Simulation summary

revTPSS run on MgScAl6 (P4/mmm) finished: electronic density of states near the Fermi level (within about 0.2 eV) = 0.402 states/eV per atom
PBEsol run on Pt (R-3m), +2% biaxial strain in the (0001) plane finished: electronic density of states near the Fermi level (within about 0.2 eV) = 1.953 states/eV per atom, ⟨vF⟩ = 3.118 10⁵ m/s, mean biaxial stress (tension positive) = 5.830 GPa